First-principles data

| formula | case | method | remark | result |
|---|---|---|---|---|
| AlEt3 adsorbed on hydroxylated β-Ga2O3(010), with 5.8 terminal OH and 5.8 bridging OH per nm² | adsorbed as the whole molecule, 0.73 per square nanometre | HSE06-D3//r²SCAN+rVV10 | not checked against measurements; counts from the monomer, though the vapour can be largely dimers | adsorption energy (negative if bound) -1.80 eV |
| CH3OH(ads) on CH2CHCH2-precovered Ir(111) with a CH2CHCH2 areal density of 2.9 × 10^14 cm⁻² | 1.03 nm² surface supercell | RPBE//rev-vdW-DF2 | the same calculation in rev-vdW-DF2 missed its lab check on clean surfaces | adsorption energy (negative if bound) 0.11 eV |
| H2O2 adsorbed on Rh(111) precovered with 1.3 hfac per nm² | 1.57 nm² cell, hfac: hexafluoroacetylacetonate | rev-vdW-DF2 | this method missed its lab check on clean surfaces; an adsorbed state may be short-lived | adsorption energy (negative if bound) -1.03 eV |
| AlMe2(OiPr) adsorbed on a free monolayer of WSe2 | adsorbed as the whole molecule, 0.66 per square nanometre | HSE06-D3//r²SCAN+rVV10 | not checked against measurements; counts from the monomer, though the vapour can be largely dimers | adsorption energy (negative if bound) -1.02 eV |
| MoBr4 adsorbed on the silicon-terminated (112) face of tetragonal MoSi2 already covered with 5.6 iodine atoms per square nanometer | 1.24 nm² surface supercell | rev-vdW-DF2 | this method missed its lab check on clean surfaces; the surface itself rearranges; the layer rearranges into a higher form than its reference, and a lower one may exist; the search may have missed a lower arrangement of the layer | adsorption energy (negative if bound) -0.41 eV |
| SiH3N(CH3)2 adsorbed on Si-terminated NbSi2(10-12) with 13.7 × 10¹⁴ atoms/cm² of predeposited Si | 1.53 nm² surface supercell | optB88-vdW//rev-vdW-DF2 | the same calculation in rev-vdW-DF2 missed its lab check on clean surfaces; the surface itself rearranges; the layer has a lower arrangement that the search missed | adsorption energy (negative if bound) -1.03 eV |
| CoCp(CO)2 adsorbed on Co/Si-terminated CoSi(100) precovered with 5.1 CH3 per nm² | 1.56 nm² surface supercell | r²SCAN+rVV10//rev-vdW-DF2 | the same calculation in rev-vdW-DF2 missed its lab check on clean surfaces; the slab's lower magnetic state isn't used | adsorption energy (negative if bound) -1.87 eV; change in adsorption energy from the clean surface (positive if weaker) 0.63 eV |
| AlH(CH3)2 on Al/Rh-terminated RhAl(110) with 7.9 preadsorbed CH3 per nm² | 1.01 nm² surface supercell | optB88-vdW//rev-vdW-DF2 | the same calculation in rev-vdW-DF2 missed its lab check on clean surfaces | adsorption energy (negative if bound) -0.61 eV |
| CHF3 adsorbed on bare GaAs(110) | coverage 0.74 per nm², intact | HSE06-D3//r²SCAN+rVV10 | the same calculation in r2SCAN+rVV10 missed its lab check | adsorption energy (negative if bound) -0.26 eV |
| Al(N(CH3)2)3 adsorbed on Al-terminated RuAl(100) precovered with 1.9 tmm per nm² | 1.61 nm² cell, tmm: trimethylenemethane | rev-vdW-DF2 | this method missed its lab check on clean surfaces | adsorption energy (negative if bound) -2.30 eV; change in adsorption energy from the clean surface (positive if weaker) 0.66 eV |
| pyridine adsorbed on Ge(111), with one Cl on each top Ge atom | adsorbed as the whole molecule, 0.80 per square nanometre | ωB97M-V//r²SCAN+rVV10 | not checked against measurements | adsorption energy (negative if bound) -0.33 eV |
| TiCpCl3 adsorbed on Al-terminated γ-TiAl(110) precovered with 7.3 CH3 per nm² | 1.37 nm² surface supercell | rev-vdW-DF2 | this method missed its lab check on clean surfaces; the surface itself rearranges; the layer rearranges into a lower form than its reference | adsorption energy (negative if bound) -0.93 eV; change in adsorption energy from the clean surface (positive if weaker) 0.00 eV |
| Si2H6 adsorbed on Mo(110) precovered with 7.1 F per nm² | 1.12 nm² cell | RPBE//rev-vdW-DF2 | the same calculation in rev-vdW-DF2 missed its lab check on clean surfaces; the layer rearranges into a higher form than its reference, and a lower one may exist; an adsorbate has partly split; an adsorbed state may be short-lived; it may split as it lands | adsorption energy (negative if bound) -2.17 eV |
| Ni(CH2CHCH2)2/N(CH3)2-covered δ-Ni2Si(100) (b < a < c, Ni-terminated, 2.9 N(CH3)2/nm²) | 1.05 nm² surface supercell | optB88-vdW//rev-vdW-DF2 | the same calculation in rev-vdW-DF2 missed its lab check on clean surfaces; the layer rearranges into a higher form than its reference, and a lower one may exist; an adsorbed state may be short-lived | adsorption energy (negative if bound) -1.38 eV |
| Ta(NMe2)5 adsorbed on GaN(0001), with NH2 on three in four of the top Ga atoms and NH3 on the rest | adsorbed as the whole molecule, 0.95 per square nanometre | RPBE-D3//r²SCAN+rVV10 | not checked against measurements; the slab has an unscreened polarization field | adsorption energy (negative if bound) -0.78 eV |
| HfCp(NMe2)3 adsorbed on bare TiN(111), ending in Ti | adsorbed as the whole molecule, 0.68 per square nanometre | vdW-DF2 | the same calculation in r2SCAN+rVV10 missed its lab check; partly dissociated, with a bond stretched by over 18%; may include a change of the slab's magnetic state; at best metastable, as a reacted form is lower in r2SCAN+rVV10 | adsorption energy (negative if bound) -2.97 eV |
| Si2H6 adsorbed on Si-terminated tetragonal WSi2(112) precovered with 4.0 N(CH3)2 per nm² | 1.24 nm² cell | rev-vdW-DF2 | this method missed its lab check on clean surfaces | adsorption energy (negative if bound) -0.34 eV; change in adsorption energy from the clean surface (positive if weaker) 0.05 eV |
| adsorbed HI on Ru(0001) bearing 2.9 preadsorbed trimethylenemethane (tmm) units per nm² | 1.02 nm² cell, tmm: trimethylenemethane | optB88-vdW//rev-vdW-DF2 | the same calculation in rev-vdW-DF2 missed its lab check on clean surfaces | adsorption energy (negative if bound) -0.25 eV |
| hexafluoroacetylacetone (enol) adsorbed on a free monolayer of h-BN | coverage 0.74 per nm², intact | r²SCAN+rVV10 | not checked against measurements | adsorption energy (negative if bound) -0.60 eV |
| AlH(CH3)2 adsorbed on Al-terminated θ-CuAl2(001) precovered with 3.8 (Cp) per nm² | 1.83 nm² cell | RPBE//rev-vdW-DF2 | the same calculation in rev-vdW-DF2 missed its lab check on clean surfaces; the surface itself rearranges; an adsorbed state may be short-lived; the search may have missed a lower arrangement of the layer | adsorption energy (negative if bound) -0.13 eV |
| SiMe4 adsorbed on bare Cu(100) | coverage 0.99 per nm², intact | r²SCAN+rVV10 | this method missed its lab check | adsorption energy (negative if bound) -0.50 eV |
| Si(OEt)4 adsorbed on fluorinated rutile SnO2(110), with 4.7 terminal F and 4.7 bridging F per nm² | adsorbed as the whole molecule, 0.78 per square nanometre | HSE06-D3//r²SCAN+rVV10 | not checked against measurements; the gap nearly closes, so it's sensitive to the cell and method; depends on the slab's thickness | adsorption energy (negative if bound) -0.86 eV |
| atomic Cl adsorbed on Si-terminated C54-TiSi2(111) precovered with 1.7 C6H6 per nm² | 1.82 nm² cell | r²SCAN+rVV10//rev-vdW-DF2 | the same calculation in rev-vdW-DF2 missed its lab check on clean surfaces | adsorption energy (negative if bound) -3.38 eV |
| BCl3/monoclinic ZrO2(001) adsorption system, bare surface | adsorbed as the whole molecule, 0.93 per square nanometre | ωB97M-V//r²SCAN+rVV10 | not checked against measurements; the surface is metastable, as it has a lower form; at best metastable, as a reacted form is lower in r2SCAN+rVV10; a bond of the surface opens | adsorption energy (negative if bound) -3.20 eV |